First-principles data

Mo (bcc) sigma-5 (310)[001] symmetric tilt boundary containing Cu, on a Mo site at a distance of 2.1 Å from the grain boundary plane, 1 solute atom per 0.78 nm² of boundary / r2SCAN (remark: this method missed its lab check) / E_seg relative to a substitutional site in bulk Mo (negative if bound): -0.34 eV
wurtzite ZnO (space group P63mc, hexagonal), Sn atom occupying a Zn lattice site adjacent to a N atom occupying an O lattice site, charge +1, atom: O with 1 Sn at 2.00 Å and 3 Zn at 2.03 to 2.08 Å, 2.0 Å from the defect / r2SCAN / ground-state q_Bader(O): -1.27 e / Bader charge difference Δq of O (defective minus pristine crystal): 0.00 e
bromellite (BeO), H atom occupying an O lattice site, charge state -1, off-site H (interstitial–vacancy-like), free-carrier scattering neglected, defect concentration 1×10²⁰ cm⁻³, directionally averaged / HSE06 (partly with r2SCAN force constants) + T-matrix and Boltzmann transport (remark: the same calculation in r2SCAN missed its lab check on dopants that give free carriers; the defect's scattering is probably a little low) / lattice thermal conductivity (T = 300 K, boundary mean free path Λb = 20 nm): 41.7 W/m·K / lattice thermal conductivity (T = 300 K, boundary mean free path Λb = 100 nm): 83.3 W/m·K / lattice thermal conductivity (T = 300 K, boundary mean free path Λb = 1000 nm): 129 W/m·K
dissociative electron attachment to gas-phase RuHCl yielding RuH⁻ + Cl / CCSD(T)//ωB97X-D3(BJ) (remark: not checked against measurements; a ground state's spin is unsure) / thermochemical threshold at 0 K: 2.79 eV